DFT results

r2SCAN meta-GGA predicts that a small electron polaron in SrCuScS₃ in Cmcm (remark: no self-trapped carrier was found) has a trapping energy of 0.00 eV.
r2SCAN meta-GGA predicts that a self-trapped hole (STH) in SrCaSi in Pnma (remark: no self-trapped carrier was found) has a trapping energy of 0.00 eV.
r2SCAN meta-GGA predicts that a self-trapped hole (STH) in monoclinic Bi₄Ti₃O₁₂ has a trapping energy of 0.35 eV, a trap level above the valence band edge of 0.97 eV and a strain energy of the distorted lattice of 0.62 eV.
r2SCAN meta-GGA gives a self-trapped electron in BaHf(PO4)2 in P-3m1 (remark: The perfect crystal gains by a distortion that a defect or a carrier set off in another calculation, so it is probably unstable at 0 K, and these numbers are for the undistorted form) a trapping energy of 0.39 eV, an energy level below the conduction band minimum of 1.69 eV, a strain energy of the distorted lattice of 1.30 eV and a migration barrier of 0.10 eV.